Simulation summary

We ran rev-vdW-DF2 on Ge2 O3 Zn1 (space group P4mm) and found that its density is 4.787 g/cm³, its mean distance to the nearest neighbour is 2.041 Å, its lattice constant a is 3.730 Å, its lattice constant c is 12.89 Å and its mean distance from the Ge site to its 4 nearest neighbours is 2.108 Å.